Computed values

cubic pyrochlore Ca2Os2O7 was studied in r2SCAN, where its cohesive energy with SOC equals 5.62 eV atom⁻¹.
LiCu3HfS4 (P-43m, No. 215) was studied in r2SCAN, where its cohesive energy with SOC equals 4.39 eV atom⁻¹.
CaMg2OsH8 (P-3m1, No. 164) was studied in r2SCAN, where its cohesive energy with SOC equals 3.13 eV atom⁻¹.
Rb3Sc3HfS8 (R-3m, No. 166) was studied in r2SCAN+rVV10, where its cohesive energy with SOC equals 5.07 eV atom⁻¹.
Within r2SCAN, LiTaO3 (P213, No. 198) is found to have a cohesive energy with SOC of 6.42 eV atom⁻¹.
Within r2SCAN, K3TaCl2F6 (P-3m1) is found to have a cohesive energy with SOC of 4.54 eV atom⁻¹.
Within r2SCAN+rVV10, (NO2)OsF6 (Cmmm) is found to have a cohesive energy with SOC of 3.90 eV atom⁻¹.
Within r2SCAN+rVV10, TaCl4F (I-4, No. 82) is found to have a cohesive energy with SOC of 4.34 eV atom⁻¹.